DFT results

| formula | symmetry | theory | lattice constant a [Å] | lattice constant c [Å] |
|---|---|---|---|---|
| ZrTi2CrN4 | P4/mmm | PBEsol | 4.292 | 4.296 |